First-principles data

compound	symmetry	case	method	remark	result
HfZrO₄	Pc	pair made of O-site C and O-site N, polar orthorhombic phase, Hf and Zr in alternate (001) planes, charge +3, at a 4-fold site of O and a 3-fold site of O, C1 symmetry, local vibrational mode: the 2nd highest of 3, mainly a stretch of O-C	RPBE at r²SCAN's lattice	its lab check passed, but had no case like this; the structure may be metastable in r2SCAN	harmonic frequency 1023 cm^-1
cristobalite-like GeSe2	I-42d	Pd on Ge's site	r²SCAN+rVV10 with HSE06 band edges	-	highest stable charge q 1 e
P-for-Ru substitution in amorphous Ru₅₀Zr₅₀	-	average over sites	r2SCAN	not checked against measurements; a learned potential made the glass; sites were chosen for an easy hop of the host's atom	vacancy binding energy, Eb, with a neighbouring Ru vacancy (positive if attractive) 0.25 eV; Em into a neighbouring V_Ru 0.90 eV
Pd₂Si	P6̄2m	one extra W atom, occupying a Pd site after displacing its Pd atom	r2SCAN	-	Bader charge on W 0.54 e; W site moment, m(W) 0 μ_B; defect relaxation volume 21.0 Å3; minimum W-Si distance 2.47 angstrom; minimum W-Pd distance 2.82 angstrom
α-BeO	-	Ag at an interstitial site	HSE06	the guest may have taken a host atom's site	closest silver–oxygen distance, charge state 0 2.02 angstrom; closest silver–oxygen distance, charge state -1 2.02 angstrom
zircon-type HfSiO₄	-	pair made of Hf-site La and a Si antisite on the Hf site, minimum-energy configuration at every charge state	HSE06	the pair may not be bound; the supercell may bias an open shell's anisotropy; not checked against measurements	Fermi level above EV at which the stable charge state changes between -2 and -3, for a hydrostatic volume change of -1.5% 6.010 eV; Fermi level above EV at which the stable charge state changes between -2 and -3, for a hydrostatic volume change of +1.5% 5.652 eV; defect level E(-2/-3) − Ev, (001) biaxial strain of +2% 5.647 eV; Fermi level above EV at which the stable charge state changes between -2 and -3, for the lowest-energy defect orientation at -1% strain under uniaxial stress along [100] 5.886 eV; Fermi level above EV at which the stable charge state changes between -2 and -3, for the lowest-energy defect orientation at +1% strain under uniaxial stress along [100] 5.778 eV
NbSi2	P6222	Hf on Si's site	RPBE on r²SCAN geometries	not checked against measurements	Hf impurity formation energy, referenced to bulk Hf and bulk Si 1.67 eV
HfO₂:(Y,V) in the polar Pca2₁ phase, on 3.12% and 3.12% of cation sites respectively	-	zero external stress, one special quasi-random Hf₃₀YVO₆₄ cell, domain-wall-free switching with interchange of the spacer and polar layers	r²SCAN+rVV10	not checked against measurements	energy of the switched state referenced to the as-built state, dopants staying on the same sites -0.6 meV per formula unit; Ps along c (ΔP/2) 49.9 μC/cm2
sapphire (Al₂O₃)	-	pair made of Al-site Y and Al-site Y, charge state +2, total spin 1, approximate point group C1	r²SCAN on HSE06 geometries	-	combined contribution of all aluminum atoms to the net spin magnetisation -0.04 electrons; combined contribution of all oxygen atoms to the net spin magnetisation 2.02 electrons; combined contribution of all yttrium atoms to the net spin magnetisation 0.01 electrons
InAs	F4̄3m	uniaxial tension along [100] superimposed on a constant hydrostatic tensile stress of 2 GPa, other stress components relaxed, stress and strain relative to the hydrostatic state	r2SCAN	on a k-mesh that may miss the band edges	theoretical band-gap energy at 12.5% tensile elongation 0.00 eV; theoretical band-gap energy at 15% tensile elongation 0.00 eV; theoretical band-gap energy at 17.5% tensile elongation 0.00 eV; theoretical band-gap energy at 20% tensile elongation 0.00 eV; theoretical band-gap energy at 22.5% tensile elongation 0.00 eV; theoretical band-gap energy at 25% tensile elongation 0.00 eV
transition state of the gas-phase reaction Al(CH3CH(CH3)O)(CH3)2 + Si(NH2)(OSiH3)3 → Al(CH3CH(CH3)O)(CH3)(NH2) + Si(CH3)(OSiH3)3	-	singlet path; second reactant: a molecular model of an amino group on oxide; surface modeled: silicon oxynitride	ωB97X-D3(BJ)	-	length of the Al-C bond being cleaved 2.16 angstrom; Mayer bond order (MBO) of the Al–C bond being broken 0.47; length of the Si-N bond being cleaved 1.95 angstrom; Mayer bond order (MBO) of the Si–N bond being broken 0.81; r_Al–N (forming bond) 1.89 angstrom; Mayer bond index for the forming Al-N bond 0.77
zinc-blende ZnS	-	migration of the Pd interstitial, path: the lowest for long-range travel, charge 0	r2SCAN	not checked against measurements	lowest principal value of the migration dipole tensor, P_saddle − ⟨P_ground⟩ with the ground state averaged over its orientations (positive when it dilates the lattice) 0.9 eV; second-largest eigenvalue of the migration dipole tensor P_sad − ⟨Pgs⟩, ground state averaged over its orientations, positive sign for dilation 2.3 eV; largest eigenvalue of ΔPij = Pij(saddle) − ⟨Pij(ground state)⟩ averaged over orientations (positive for lattice expansion) 3.5 eV
amorphous Ga-Zn mixed oxide with a molar Ga-to-Zn ratio of 5:1	-	Ga atom (bonded to 4 O and 1 H; to 4 O without the defect; 1.76 Å from the defect) at an O vacancy with one H 4.0 Å away (charge +1; as H on metal; the missing O was bonded to 3 Ga; the metals nearest to the vacant site are Ga at 1.7 Å, Ga at 2.1 Å, Ga at 2.4 Å, Ga at 3.0 Å and Ga at 3.4 Å)	r2SCAN	such values missed their lab check; a learned potential made the glass; includes a lasting rearrangement of the glass	⁷¹Ga quadrupolar coupling constant C_Q 21.8 MHz; quadrupolar asymmetry 0.45
amorphous In-Ga-Zn-O (In:Ga:Zn = 5:1:3)	-	O atom (of a hydroxyl; neighbours In at 2.18 Å (which has 5 O), In at 2.20 Å (6 O), Zn at 2.38 Å (5 O); H at 0.998 Å; 1.0 Å from the defect) at interstitial H (charge +1; as a hydroxyl; nearest metals Zn at 2.4 Å, Ga at 2.4 Å, In at 2.4 Å, In at 2.5 Å and Zn at 2.6 Å), 1 eV line broadening, absolute energy scale set by the measured peak of ZnO	LAK with a full core hole on r²SCAN geometries	not checked against measurements; a learned potential made the glass	O K-edge XAS cross section at the maximum of the sole peak 1.08 Mb
aqueous oxidation of the Si-Sb bond of SiH2(OH)-SbH2 (a cluster model of antimony-doped silicon) by H2O2 with HCl	-	stepwise oxidation mechanism, with 3 additional explicit waters, etchant as a preformed complex at 1 M	LC-ωPBE-D3(BJ)/SMD//B3LYP-D4	this method missed its lab check	relative Gibbs energy of the pre-reactive complex (25 °C, separated reactants as zero) 19.0 kJ/mol; ΔG‡(TS1) vs. separated reactants (Si–O formation + H transfer, 25 °C) 66.2 kJ/mol; Gibbs energy of the addition intermediate at 25 °C measured from the isolated reactants 45.1 kJ/mol; Gibbs energy of the second transition state relative to the separated reactants, Sb-O forms, Si-Sb breaks, O-O breaks and 3 H transfers, 25 °C 113.6 kJ/mol; ΔGPC relative to isolated reactants (T = 25 °C) -442.4 kJ/mol
zinc-blende GaAs	-	pair made of Ga-site Mg and H at an interstitial site, net charge 0 e	r2SCAN	such values missed their lab check, which had only other elements; one k-point can split like atoms by about 0.3 eV	initial-state Ga 2p core-level binding-energy shift relative to the perfect crystal, averaged over 2 atoms 3.7 Å from the defect center 0.06 eV; Ga 2p binding energy shift relative to defect-free bulk in the initial-state approximation (single atom 3.8 Å from the defect centre) 0.19 eV; initial-state Ga 2p core-level binding-energy shift relative to the perfect crystal, averaged over 2 atoms 3.9 Å from the defect center -0.05 eV; initial-state Ga 2p core-level binding-energy shift relative to the perfect crystal, averaged over 3 atoms 4.3 Å from the defect center -0.08 eV; initial-state Ga 2p core-level binding-energy shift relative to the perfect crystal, averaged over 2 atoms 4.5 Å from the defect center -0.07 eV